Formula & Space group & Case & Method & Remark & Overall reaction energy per atom removed [eV] \\
\hline
HfO₂(1̄11) (monoclinic, chlorinated surface, 9.2 Cl/nm²) & - & reaction Hf* + 4 Cl* + CNCH3(g) → Hf vacancy + HfCl4(CNCH3)(g) at a top Hf atom (originally bonded to 4 O and 3 Cl), periodic surface cell, 1.31 nm² in area & ωB97M-V//r2SCAN+rVV10 & not checked against measurements; includes the strain of a crowded layer; may include a rearrangement of the surface & 0.98 \\
β-ZrF₄(100) plus one ZrF₄ formula unit & - & reaction Zr* + 4 F* + 2 PEt3(g) → ZrF4(PEt3)2(g) at the added Zr atom (originally bonded to 6 F), periodic surface cell, 1.54 nm² in area & r2SCAN+rVV10 & not checked against measurements & 0.18 \\
bulk CrF₃ crystal & R-3c & etch reaction CrF3(s) + 3 Hhfac(g) → Cr(hfac)3(g) + 3 HF(g) & HSE06-D3(BJ)//r2SCAN+rVV10 & only r2SCAN+rVV10 has a lab check's verdict & 0.83 \\
solid Ni & Fm-3m & etch reaction Ni(s) + 2 HCl(g) + 2 NH3(g) → NiCl2(NH3)2(g) + H2(g) & RPBE//r2SCAN+rVV10 & only r2SCAN+rVV10 has a lab check's verdict; another spin state is close in energy & -0.92 \\
SnF₄ (001) & - & reaction Sn* + 4 F* + 4 NH3(g) → Sn vacancy + Sn(NH2)4(g) + 4 HF(g) at a top Sn atom (originally bonded to 6 F), periodic surface cell, 1.65 nm² in area & r2SCAN+rVV10 & this method missed its lab check on which materials etch & 6.84 \\
bulk BaF₂ crystal & Fm-3m & etch reaction BaF2(s) + H2(g) → BaHF(g) + HF(g) & ωB97M-V//r2SCAN+rVV10 & only r2SCAN+rVV10 has a lab check's verdict & 6.42 \\
bulk HfF₄ crystal & C2/c & etch reaction HfF4(s) + 3 Htfac(g) → HfF(tfac)3(g) + 3 HF(g) (tfac = trifluoroacetylacetonate) & rev-vdW-DF2//r2SCAN+rVV10 & only r2SCAN+rVV10 has a lab check's verdict & 1.85 \\
MnCl₂ (101̄4) & - & reaction Mn* + 2 Cl* + H2(g) → Mn vacancy + MnHCl(g) + HCl(g) at a top Mn atom (originally bonded to 5 Cl), periodic surface cell, 1.58 nm² in area & r2SCAN+rVV10 & this method missed its lab check on which materials etch & 4.56 \\